Calculated properties

When an O atom (bonded to 1 In and 2 Ga; 3.17 Å from the defect) at interstitial H (charge +1; as a hydroxyl; nearest metals In at 2.6 Å, In at 2.7 Å, Ga at 3.0 Å, Ga at 3.0 Å and Zn at 3.4 Å) in InGaZnO₄ in the amorphous phase is calculated with DFT-r2SCAN (remark: not checked against measurements; a learned potential made the glass; without the cell's charged background, about 0.2 eV higher per unit of positive charge; with the core hole its sign may differ), the O 1s binding energy shift in the initial-state approximation, relative to the O mean in the pristine film is 0.43 eV and the O 1s binding energy shift in the initial-state approximation, relative to the same atom without the defect is 0.07 eV.

We ran DFT-r2SCAN on an O atom (neighbours In at 2.06 Å (which has 5 O), Zn at 2.07 Å (4 O), In at 2.13 Å (5 O), In at 2.30 Å (6 O); 2.76 Å from the defect) at interstitial H (charge -1; as H on metal; nearest metals Zn at 1.7 Å, Zn at 1.8 Å, In at 2.4 Å, In at 3.2 Å and Ga at 3.2 Å) in amorphous In-Ga-Zn oxide (In:Ga:Zn = 4:2:3) (remark: not checked against measurements; a learned potential made the glass; usually not the lowest form at this charge; includes a lasting rearrangement of the glass; without the cell's charged background, about 0.2 eV higher per unit of positive charge; with the core hole its sign may differ) and found that its O 1s binding energy shift in the initial-state approximation, relative to the O mean in the pristine film is -0.17 eV and its O 1s binding energy shift in the initial-state approximation, relative to the same atom without the defect is -0.75 eV.

When an O atom (neighbours Ga at 1.97 Å (which has 4 O), Ga at 1.99 Å (4 O), Zn at 2.11 Å (4 O), In at 2.30 Å (6 O); 2.21 Å from the defect) at an O vacancy (charge +2; the missing O was bonded to 1 In, 1 Ga and 1 Zn; nearest metals Ga at 2.1 Å, Zn at 2.1 Å, In at 2.3 Å, In at 3.7 Å and In at 3.8 Å) in amorphous 2:1:1 indium-gallium-zinc oxide is calculated with DFT-r2SCAN (remark: not checked against measurements; a learned potential made the glass; without the cell's charged background, about 0.2 eV higher per unit of positive charge; with the core hole its sign may differ), the O 1s binding energy shift in the initial-state approximation, relative to the O mean in the pristine film is 1.23 eV and the O 1s binding energy shift in the initial-state approximation, relative to the same atom without the defect is 1.51 eV.

We ran DFT-r2SCAN on an O atom (bonded to 2 In and 2 Ga; 2.44 Å from the defect) at interstitial H (charge +1; as a hydroxyl; nearest metals Ga at 2.3 Å, Ga at 2.4 Å, Ga at 2.6 Å, Zn at 2.7 Å and In at 2.7 Å) in amorphous 2:2:1 indium-gallium-zinc oxide (remark: not checked against measurements; a learned potential made the glass; without the cell's charged background, about 0.2 eV higher per unit of positive charge; with the core hole its sign may differ) and found that its O 1s binding energy shift in the initial-state approximation, relative to the O mean in the pristine film is 0.53 eV and its O 1s binding energy shift in the initial-state approximation, relative to the same atom without the defect is -0.04 eV.

When an O atom (bonded to 4 Zn; 3.84 Å from the defect) at interstitial H (charge -1; as H on metal; nearest metals Zn at 1.6 Å, Zn at 1.9 Å, Zn at 2.4 Å, Zn at 2.4 Å and Zn at 2.9 Å) in amorphous In-Zn-O with In:Zn = 1:5 is calculated with DFT-r2SCAN (remark: not checked against measurements; a learned potential made the glass; usually not the lowest form at this charge; without the cell's charged background, about 0.2 eV higher per unit of positive charge; with the core hole its sign may differ), the O 1s binding energy shift in the initial-state approximation, relative to the O mean in the pristine film is -0.06 eV and the O 1s binding energy shift in the initial-state approximation, relative to the same atom without the defect is -0.07 eV.

When an O atom (bonded to 2 Ga and 1 Zn; to 1 In, 1 Ga and 2 Zn without the defect; 3.48 Å from the defect) at an O vacancy (charge +2; the missing O was bonded to 1 In and 2 Ga; nearest metals Ga at 2.6 Å, In at 2.7 Å, Ga at 3.1 Å, Ga at 3.3 Å and Zn at 3.4 Å) in amorphous 1:4:1 indium-gallium-zinc oxide is calculated with DFT-r2SCAN (remark: not checked against measurements; a learned potential made the glass; includes a lasting rearrangement of the glass; without the cell's charged background, about 0.2 eV higher per unit of positive charge; with the core hole its sign may differ), the O 1s binding energy shift in the initial-state approximation, relative to the O mean in the pristine film is 0.18 eV and the O 1s binding energy shift in the initial-state approximation, relative to the same atom without the defect is 0.09 eV.

We ran DFT-r2SCAN on an O atom (bonded to 3 Ga; 3.90 Å from the defect) at an O vacancy holding two H (charge +2; as one H on metal and a hydroxyl; the missing O was bonded to 3 Ga; nearest metals Ga at 1.8 Å, Ga at 1.9 Å, Ga at 2.2 Å, Ga at 3.4 Å and Ga at 3.7 Å) in amorphous Ga-Zn oxide (Ga:Zn = 5:1) (remark: not checked against measurements; a learned potential made the glass; without the cell's charged background, about 0.2 eV higher per unit of positive charge; with the core hole its sign may differ) and found that its O 1s binding energy shift in the initial-state approximation, relative to the O mean in the pristine film is 0.26 eV and its O 1s binding energy shift in the initial-state approximation, relative to the same atom without the defect is 0.05 eV.

When an O atom (bonded to 3 In and 1 Ga; 3.24 Å from the defect) at an O vacancy holding one H (charge -1; as H on metal; the missing O was bonded to 3 In and 1 Ga; nearest metals Ga at 1.6 Å, In at 1.7 Å, In at 2.3 Å, In at 2.5 Å and Ga at 3.7 Å) in amorphous In-Ga-Zn oxide (In:Ga:Zn = 3:2:1) is calculated with DFT-r2SCAN (remark: not checked against measurements; a learned potential made the glass; it may ionize in a larger cell; metals trap two of the electrons, and in HSE06 such forms are almost never as stable as charge +1; without the cell's charged background, about 0.2 eV higher per unit of positive charge; with the core hole its sign may differ), the O 1s binding energy shift in the initial-state approximation, relative to the O mean in the pristine film is 0.04 eV and the O 1s binding energy shift in the initial-state approximation, relative to the same atom without the defect is -0.38 eV.

We ran DFT-r2SCAN on an O atom (bonded to 3 Ga and 1 Zn; to 3 Ga without the defect; 2.61 Å from the defect) at an O vacancy holding one H (charge +1; as H on metal; the missing O was bonded to 2 Ga and 1 Zn; nearest metals Ga at 1.8 Å, Zn at 2.0 Å, Ga at 2.5 Å, Zn at 3.1 Å and Ga at 3.3 Å) in amorphous Ga-Zn-O with Ga:Zn = 2:1 (remark: not checked against measurements; a learned potential made the glass; without the cell's charged background, about 0.2 eV higher per unit of positive charge; with the core hole its sign may differ) and found that its O 1s binding energy shift in the initial-state approximation, relative to the O mean in the pristine film is 0.96 eV and its O 1s binding energy shift in the initial-state approximation, relative to the same atom without the defect is 0.06 eV.

We ran DFT-r2SCAN on an O atom (bonded to 1 In and 3 Zn; 3.71 Å from the defect) at interstitial H (charge -1; as H on metal; nearest metals Zn at 1.7 Å, Zn at 1.8 Å, Zn at 2.5 Å, Zn at 2.6 Å and Zn at 3.0 Å) in amorphous In-Zn-O with In:Zn = 1:3 (remark: not checked against measurements; a learned potential made the glass; usually not the lowest form at this charge; includes a lasting rearrangement of the glass; without the cell's charged background, about 0.2 eV higher per unit of positive charge; with the core hole its sign may differ) and found that its O 1s binding energy shift in the initial-state approximation, relative to the O mean in the pristine film is 0.04 eV and its O 1s binding energy shift in the initial-state approximation, relative to the same atom without the defect is -0.09 eV.

When an O atom (bonded to 1 Ga and 2 Zn; 3.67 Å from the defect) at an O vacancy (charge +2; the missing O was bonded to 1 Ga and 3 Zn; nearest metals Zn at 2.3 Å, Zn at 2.4 Å, Ga at 2.7 Å, Zn at 2.7 Å and Zn at 3.2 Å) in amorphous Ga-Zn-O with Ga:Zn = 1:5 is calculated with DFT-r2SCAN (remark: not checked against measurements; a learned potential made the glass; without the cell's charged background, about 0.2 eV higher per unit of positive charge; with the core hole its sign may differ), the O 1s binding energy shift in the initial-state approximation, relative to the O mean in the pristine film is -0.09 eV and the O 1s binding energy shift in the initial-state approximation, relative to the same atom without the defect is 0.03 eV.

We ran DFT-r2SCAN on an O atom (bonded to 3 Ga; 2.42 Å from the defect) at an O vacancy holding one H (charge -1; as H on metal; the missing O was bonded to 3 Ga; nearest metals Ga at 1.7 Å, Ga at 1.8 Å, Ga at 2.5 Å, Ga at 3.0 Å and Ga at 3.7 Å) in Ga₂O₃ in the amorphous phase (remark: not checked against measurements; a learned potential made the glass; metals trap two of the electrons, and in HSE06 such forms are almost never as stable as charge +1; without the cell's charged background, about 0.2 eV higher per unit of positive charge; with the core hole its sign may differ) and found that its O 1s binding energy shift in the initial-state approximation, relative to the O mean in the pristine film is 0.03 eV and its O 1s binding energy shift in the initial-state approximation, relative to the same atom without the defect is 0.00 eV.

When an O atom (bonded to 1 In and 2 Ga; to 2 In and 1 Ga without the defect; 2.04 Å from the defect) at an O vacancy (charge +2; the missing O was bonded to 1 In and 2 Ga; nearest metals Ga at 2.3 Å, Ga at 2.4 Å, In at 2.4 Å, Ga at 3.1 Å and Ga at 3.1 Å) in amorphous In-Ga-O with In:Ga = 2:1 is calculated with DFT-r2SCAN (remark: not checked against measurements; a learned potential made the glass; the structure isn't a minimum in HSE06; includes a lasting rearrangement of the glass; without the cell's charged background, about 0.2 eV higher per unit of positive charge; with the core hole its sign may differ), the O 1s binding energy shift in the initial-state approximation, relative to the O mean in the pristine film is 0.61 eV and the O 1s binding energy shift in the initial-state approximation, relative to the same atom without the defect is 0.78 eV.

When an O atom (bonded to 2 Ga and 1 Zn; 3.88 Å from the defect) at an O vacancy holding two H (charge 0; as two H on metals; the missing O was bonded to 2 In and 2 Zn; nearest metals Zn at 1.8 Å, In at 2.2 Å, In at 2.4 Å, Zn at 3.0 Å and Ga at 3.4 Å) in amorphous In-Ga-Zn oxide (In:Ga:Zn = 1:1:2) is calculated with DFT-r2SCAN (remark: not checked against measurements; a learned potential made the glass; with the core hole its sign may differ), the O 1s binding energy shift in the initial-state approximation, relative to the O mean in the pristine film is -0.19 eV and the O 1s binding energy shift in the initial-state approximation, relative to the same atom without the defect is 0.05 eV.

We ran DFT-r2SCAN on an O atom (bonded to 3 In and 1 Zn; 3.51 Å from the defect) at interstitial H (charge -1; as a hydroxyl; nearest metals Zn at 2.3 Å, Zn at 2.4 Å, In at 2.5 Å, In at 2.7 Å and In at 3.3 Å) in amorphous 2:1:2 indium-gallium-zinc oxide (remark: not checked against measurements; a learned potential made the glass; metals trap two of the electrons, and in HSE06 such forms are almost never as stable as charge +1; includes a lasting rearrangement of the glass; without the cell's charged background, about 0.2 eV higher per unit of positive charge; with the core hole its sign may differ) and found that its O 1s binding energy shift in the initial-state approximation, relative to the O mean in the pristine film is -0.22 eV and its O 1s binding energy shift in the initial-state approximation, relative to the same atom without the defect is -0.23 eV.

When an O atom (bonded to 3 In and 1 Zn; 3.65 Å from the defect) at interstitial H (charge +1; as a hydroxyl; nearest metals In at 2.7 Å, In at 2.8 Å, In at 2.9 Å, In at 2.9 Å and In at 3.0 Å) in amorphous 2:3:1 indium-gallium-zinc oxide is calculated with DFT-r2SCAN (remark: not checked against measurements; a learned potential made the glass; without the cell's charged background, about 0.2 eV higher per unit of positive charge; with the core hole its sign may differ), the O 1s binding energy shift in the initial-state approximation, relative to the O mean in the pristine film is -0.26 eV and the O 1s binding energy shift in the initial-state approximation, relative to the same atom without the defect is 0.34 eV.

We ran DFT-r2SCAN on an O atom (bonded to 3 In and 1 Zn; 3.33 Å from the defect) at interstitial H (charge +1; as a hydroxyl; nearest metals In at 2.6 Å, In at 2.7 Å, In at 2.7 Å, In at 2.8 Å and In at 3.0 Å) in amorphous In-Zn oxide (In:Zn = 5:1) (remark: not checked against measurements; a learned potential made the glass; without the cell's charged background, about 0.2 eV higher per unit of positive charge; with the core hole its sign may differ) and found that its O 1s binding energy shift in the initial-state approximation, relative to the O mean in the pristine film is 0.30 eV and its O 1s binding energy shift in the initial-state approximation, relative to the same atom without the defect is 0.11 eV.

We ran DFT-r2SCAN on an O atom (bonded to 3 In and 1 Zn; 3.03 Å from the defect) at interstitial H (charge -1; as H on metal; nearest metals In at 1.9 Å, Zn at 1.9 Å, Zn at 3.0 Å, In at 3.1 Å and In at 3.3 Å) in amorphous 5:1:6 indium-gallium-zinc oxide (remark: not checked against measurements; a learned potential made the glass; usually not the lowest form at this charge; without the cell's charged background, about 0.2 eV higher per unit of positive charge; with the core hole its sign may differ) and found that its O 1s binding energy shift in the initial-state approximation, relative to the O mean in the pristine film is -0.38 eV and its O 1s binding energy shift in the initial-state approximation, relative to the same atom without the defect is 0.01 eV.

We ran DFT-r2SCAN on an O atom (bonded to 3 In and 1 Zn; 2.89 Å from the defect) at interstitial H (charge -1; as a hydroxyl; nearest metals Zn at 2.5 Å, Zn at 2.5 Å, Zn at 2.6 Å, In at 2.7 Å and In at 2.7 Å) in amorphous 2:1:3 indium-gallium-zinc oxide (remark: not checked against measurements; a learned potential made the glass; metals trap two of the electrons, and in HSE06 such forms are almost never as stable as charge +1; includes a lasting rearrangement of the glass; without the cell's charged background, about 0.2 eV higher per unit of positive charge; with the core hole its sign may differ) and found that its O 1s binding energy shift in the initial-state approximation, relative to the O mean in the pristine film is -0.27 eV and its O 1s binding energy shift in the initial-state approximation, relative to the same atom without the defect is -0.14 eV.

When an O atom (bonded to 3 Ga and 1 Zn; 3.80 Å from the defect) at interstitial H (charge +1; as a hydroxyl; nearest metals Ga at 2.4 Å, Zn at 2.5 Å, Zn at 2.5 Å, Zn at 2.6 Å and Zn at 2.8 Å) in amorphous Ga-Zn-O with Ga:Zn = 1:2 is calculated with DFT-r2SCAN (remark: not checked against measurements; a learned potential made the glass; includes a lasting rearrangement of the glass; without the cell's charged background, about 0.2 eV higher per unit of positive charge; with the core hole its sign may differ), the O 1s binding energy shift in the initial-state approximation, relative to the O mean in the pristine film is 0.63 eV and the O 1s binding energy shift in the initial-state approximation, relative to the same atom without the defect is -0.02 eV.

When an O atom (bonded to 2 In and 2 Zn; to 2 In and 1 Zn without the defect; 3.91 Å from the defect) at interstitial H (charge +1; as a hydroxyl; nearest metals Zn at 2.4 Å, In at 2.7 Å, In at 2.7 Å, Zn at 2.8 Å and In at 2.9 Å) in amorphous In-Zn-O with In:Zn = 2:1 is calculated with DFT-r2SCAN (remark: not checked against measurements; a learned potential made the glass; includes a lasting rearrangement of the glass; without the cell's charged background, about 0.2 eV higher per unit of positive charge; with the core hole its sign may differ), the O 1s binding energy shift in the initial-state approximation, relative to the O mean in the pristine film is -0.17 eV and the O 1s binding energy shift in the initial-state approximation, relative to the same atom without the defect is 0.28 eV.

We ran DFT-r2SCAN on an O atom (bonded to 3 In; 2.57 Å from the defect) at an O vacancy holding two H (charge +2; as one H on metal and a hydroxyl; the missing O was bonded to 4 In; nearest metals In at 1.9 Å, In at 2.2 Å, In at 2.3 Å, In at 2.3 Å and Zn at 3.5 Å) in amorphous In-Zn-O with In:Zn = 1:1 (remark: not checked against measurements; a learned potential made the glass; without the cell's charged background, about 0.2 eV higher per unit of positive charge; with the core hole its sign may differ) and found that its O 1s binding energy shift in the initial-state approximation, relative to the O mean in the pristine film is -0.11 eV and its O 1s binding energy shift in the initial-state approximation, relative to the same atom without the defect is 0.32 eV.

We ran DFT-r2SCAN on an O atom (bonded to 1 In and 4 Zn; to 1 In and 3 Zn without the defect; 3.52 Å from the defect) at an O vacancy (charge +2; the missing O was bonded to 2 In, 1 Ga and 1 Zn; nearest metals In at 1.9 Å, Zn at 2.0 Å, Ga at 2.4 Å, In at 2.6 Å and Zn at 3.2 Å) in amorphous 1:1:4 indium-gallium-zinc oxide (remark: not checked against measurements; a learned potential made the glass; without the cell's charged background, about 0.2 eV higher per unit of positive charge; with the core hole its sign may differ) and found that its O 1s binding energy shift in the initial-state approximation, relative to the O mean in the pristine film is -0.06 eV and its O 1s binding energy shift in the initial-state approximation, relative to the same atom without the defect is -0.28 eV.

When an O atom (bonded to 2 In and 2 Zn; 2.83 Å from the defect) at interstitial H (charge -1; as H on metal; nearest metals Zn at 1.7 Å, Ga at 1.7 Å, Zn at 2.3 Å, Zn at 2.7 Å and Ga at 3.1 Å) in amorphous 4:1:1 indium-gallium-zinc oxide is calculated with DFT-r2SCAN (remark: not checked against measurements; a learned potential made the glass; usually not the lowest form at this charge; without the cell's charged background, about 0.2 eV higher per unit of positive charge; with the core hole its sign may differ), the O 1s binding energy shift in the initial-state approximation, relative to the O mean in the pristine film is 0.28 eV and the O 1s binding energy shift in the initial-state approximation, relative to the same atom without the defect is 0.15 eV.

When an O atom (bonded to 3 In; to 4 In without the defect; 3.72 Å from the defect) at interstitial H (charge -1; as a hydroxyl; nearest metals In at 2.6 Å, Ga at 2.7 Å, In at 2.7 Å, In at 3.1 Å and Zn at 3.2 Å) in amorphous 10:1:1 indium-gallium-zinc oxide is calculated with DFT-r2SCAN (remark: not checked against measurements; a learned potential made the glass; metals trap two of the electrons, and in HSE06 such forms are almost never as stable as charge +1; includes a lasting rearrangement of the glass; without the cell's charged background, about 0.2 eV higher per unit of positive charge; with the core hole its sign may differ), the O 1s binding energy shift in the initial-state approximation, relative to the O mean in the pristine film is -0.38 eV and the O 1s binding energy shift in the initial-state approximation, relative to the same atom without the defect is -0.08 eV.

We ran DFT-r2SCAN on an O atom (bonded to 3 In; 3.10 Å from the defect) at an O vacancy holding two H (charge +2; as one H on metal and a hydroxyl; the missing O was bonded to 2 In and 2 Ga; nearest metals Ga at 2.0 Å, In at 2.2 Å, Ga at 2.2 Å, In at 2.7 Å and Ga at 3.4 Å) in amorphous In-Ga oxide (In:Ga = 3:1) (remark: not checked against measurements; a learned potential made the glass; without the cell's charged background, about 0.2 eV higher per unit of positive charge; with the core hole its sign may differ) and found that its O 1s binding energy shift in the initial-state approximation, relative to the O mean in the pristine film is 0.11 eV and its O 1s binding energy shift in the initial-state approximation, relative to the same atom without the defect is 0.19 eV.